Computed values

PBEsol gives monoclinic ordered LaAl0.5In1.5Te3 [Cm] (remark: doubtful: the cell and its end members may not have kept one structure) an energy relative to the composition-weighted average of LaInTe2 and AlInTe2 in their R3m forms of 46.64 meV per atom.